Computed values

[HISS] ScSe3Zr [No. 188]: atomic volume = 24.0 Å^3/atom
[DFT (LDA)] (10-10)-oriented In2Sn7 surface [No. 162], 9.9 Å slab (remark: doubtful: the cells may differ in a second way, such as a distortion that only some of them made, so their differences needn't come from the stated change): N(E) within ~0.2 eV of E_F = 0.446 states/eV per atom
[MACE-MPA-0 (machine-learned potential)] MgCoSn [P4/nmm]: elastic tensor component C44 = 4.34 GPa, Poisson's ratio ν_H in the Hill approximation = 0.381
[MACE-MPA-0 (machine-learned potential)] Hf4Mn2Fe5Co [C2/m]: G_VRH = 66.03 GPa, Hill Young's modulus E_H = 174.2 GPa, highest Gamma-point phonon wavenumber of the calculated cell = 295.1 cm⁻¹, enthalpy of mixing ΔH_mix from the R-3m end members Hf2MnCo3 and Hf2MnFe3 = 3.811 meV atom⁻¹, Poisson's ratio ν_H in the Hill approximation = 0.319, longitudinal acoustic velocity (polycrystalline average) = 4.685 km s⁻¹
[DFT-r2SCAN] Al3GaSb4 [No. 156], germanium-for-gallium substitution, 1 in every 4 substituted: substitutional energy = 1.21 eV
[DFT (LDA)] ZrCd3 [Pm-3m], (111) surface, 15.0 Å film: theoretical VBM–CBM gap = 0.00 eV
[DFT-r2SCAN] (0001)-oriented Cu2Rh surface [No. 164], 12.5 Å slab: N(E) within ~0.2 eV of E_F = 0.867 states/eV per atom
[DFT-HSE06] (110)-oriented GaInLa2 surface [No. 225], 13.5 Å slab: work function = 3.17 eV
[DFT-r2SCAN] AgCuCdSiTe4 [I-4], Pb substituting for Cu, 20% Pb: theoretical largest spacing between adjacent energy levels near the Fermi level = 0.549 eV, theoretical ε(lowest unoccupied) − ε(highest occupied) = 0.000 eV
[DFT-PBEsol] Ti2CrZn [P4/mmm], (110) surface, 10.8 Å film: work function = 4.49 eV
[DFT-r2SCAN] Co5Ti3 [No. 55]: N(E) within ~0.4 eV of E_F = 0.683 states/eV per atom, spin polarisation in the vicinity of the Fermi level = -6.51 %, highest spin moment of any atom = 1.521 μ_B
[DFT-HSE06] LaNi3Si2 [No. 194]: theoretical VBM–CBM gap = 0.00 eV